- ScGaIn2O6 (R3, rhombohedral): SevenNet-0 (machine-learned potential) elastic stiffness constant C44 44.84 GPa, largest normal-mode wavenumber at the simulation cell's Brillouin-zone center 568.8 cm^-1, Hill-averaged Poisson ratio 0.302, polycrystalline P-wave velocity 5.856 km s⁻¹, isotropic aggregate VS 3.118 km s⁻¹, Debye temperature from elastic wave velocities 444.1 K